Q: What does r2SCAN+rVV10 give for a (010)-oriented monoclinic MnCO3 surface (No. 13) (slab thickness = 14.3 Å) (remark: not the ground state)?
A: The total magnetic moment per atom is 1.00 μB/atom.

Q: What does r²SCAN give for Mn2Fe5Co (P-6m2) (remark: doubtful)?
A: The total magnetic moment per atom is 2.91 μB/atom.

Q: What does TASK give for a sheet of Sn2NiF6 (P-3) (1 layer)?
A: The total magnetic moment per atom is 0.22 μB/atom.

Task: estimate the r²SCAN result for a (11-20)-oriented rhombohedral CoNi2Cu5 surface (No. 160) (slab thickness = 6.2 Å).
Answer: total magnetic moment per atom 0.42 μB/atom

Task: estimate the r²SCAN result for a (10-10)-oriented hexagonal Ti6MnP2 surface (No. 189) (slab thickness = 17.6 Å) (remark: doubtful).
Answer: total magnetic moment per atom 0.21 μB/atom

Task: estimate the PBEsol result for a (100)-oriented tetragonal CsCo2S2 surface (No. 139) (slab thickness = 7.4 Å).
Answer: total magnetic moment per atom 0.00 μB/atom

Q: What does LDA give for a (100)-oriented monoclinic V2IrTe6 surface (No. 12) (slab thickness = 9.6 Å)?
A: The total magnetic moment per atom is 0.35 μB/atom.

Q: What does HSE12 give for MgPrGa (P-62m)?
A: The total magnetic moment per atom is 0.68 μB/atom.

Q: What does SOGGA give for a (100) surface slab of TiMn2Ga3 (thickness ≈ 8 Å, indexed as {110} in the underlying tetragonal cell) (remark: doubtful)?
A: The total magnetic moment per atom is 0.78 μB/atom.

Task: estimate the PBEsol result for a (10-11)-oriented rhombohedral Fe3Ga2 surface (No. 166) (slab thickness = 8.3 Å).
Answer: total magnetic moment per atom 1.08 μB/atom

Task: estimate the GAM result for orthorhombic V3Co4Ga (No. 69).
Answer: total magnetic moment per atom 0.74 μB/atom

Q: What does PBEsol give for a (100)-oriented tetragonal Sr2MnO3F surface (No. 129) (slab thickness = 5.7 Å) (remark: not the ground state)?
A: The total magnetic moment per atom is 0.57 μB/atom.

Q: What does r²SCAN give for tetragonal Nb5Mo4Fe (No. 123)?
A: The total magnetic moment per atom is 0.08 μB/atom.

Task: estimate the HISS result for a (110)-oriented cubic Mn2FeAs surface (No. 216) (slab thickness = 4.0 Å).
Answer: total magnetic moment per atom 2.74 μB/atom

Q: What does PBEsol give for a (0001) film of CrAl3 (about 9 Å thick)?
A: The total magnetic moment per atom is 0.43 μB/atom.

Q: What does PBEsol give for a (101) film of Hf3Ru2Pd (about 12 Å thick ({310} on the underlying cubic axes), with Co for the outermost Ru)?
A: The total magnetic moment per atom is 0.02 μB/atom.

Q: What does r2SCAN+rVV10 give for tetragonal MnPtCu2 (No. 139)?
A: The total magnetic moment per atom is 1.09 μB/atom.

Task: estimate the HISS result for a (010)-oriented monoclinic SrCuMnSe3 surface (No. 11) (slab thickness = 3.9 Å).
Answer: total magnetic moment per atom 0.67 μB/atom

Task: estimate the PBEsol result for a (11-20)-oriented trigonal NiPt surface (No. 156) (slab thickness = 6.7 Å).
Answer: total magnetic moment per atom 0.55 μB/atom

Task: estimate the PBEsol result for a (10-11)-oriented rhombohedral Rh4Co surface (No. 166) (slab thickness = 4.6 Å).
Answer: total magnetic moment per atom 0.50 μB/atom

In the lab, Ni0.75Pt0.25 (alloy) shows a saturation moment per atom of 0.44 μB.
Task: estimate the PBEsol result for hexagonal Ni3Pt (No. 194).
Answer: total magnetic moment per atom 0.60 μB/atom

Q: What does optPBE-vdW give for a (10-10)-oriented hexagonal NpIrSn surface (No. 189) (slab thickness = 19.0 Å)?
A: The total magnetic moment per atom is 1.13 μB/atom.

Task: estimate the SOGGA result for a (110)-oriented cubic WMnFeAl surface (No. 216) (slab thickness = 10.3 Å).
Answer: total magnetic moment per atom 0.33 μB/atom

Q: What does HSE06 give for the (110) surface of LaCu2F6 (C2/m) (11.1 Å film)?
A: The total magnetic moment per atom is 0.11 μB/atom.